DFT results

r2SCAN on r2SCAN+rVV10 geometries gives a C atom (bonded to 3 H and N) of intact adsorbed HNEtMe on bare RuAl (110) substrate (θ = 1.00 nm⁻²) a Bader charge of C (ground state) of 0.28 e, a Bader charge of C (with the core hole, counting its charge) of -0.79 e and an adsorbate's gain of Bader electrons with the core hole (which overstates the charge transfer) of 0.39.
r2SCAN on r2SCAN+rVV10 geometries gives a C atom (bonded to O and 2 C; one of 4 alike) of gaseous bis(acetylacetonato)zinc (Zn(acac)2) (isolated molecule) a Bader charge of C (ground state) of 0.83 e and a Bader charge of C (with the core hole, counting its charge) of -0.36 e.
r2SCAN on r2SCAN+rVV10 geometries gives a C atom (bonded to H, 2 C and Mo, and to Mo of the surface; C-C 1.43 to 1.48 Å, C-Mo 2.24 Å, C-surface Mo 2.32 Å) of intact adsorbed Mo(C6H6)2 on pristine Mo(110) (θ = 0.89 nm⁻²) (remark: partly dissociated, with a bond stretched by over 18%; at best metastable, as a reacted form is lower) a Bader charge of C (ground state) of -0.34 e, a Bader charge of C (with the core hole, counting its charge) of -1.28 e and an adsorbate's gain of Bader electrons with the core hole (which overstates the charge transfer) of 0.86.
r2SCAN on r2SCAN+rVV10 geometries gives a C atom (in C3H8N; bonded to 3 H and N) of the adsorbed product of the step Hf(NEtMe)4 → Hf(NEtMe)3* + NEtMe* on bare TiN(100) (coverage 0.86 per nm²) (remark: the product may have lower forms; the hole is probably overscreened in this small cell) a Bader charge of C (with the core hole, counting its charge) of -0.79 e and an adsorbate's gain of Bader electrons with the core hole (which overstates the charge transfer) of 0.58.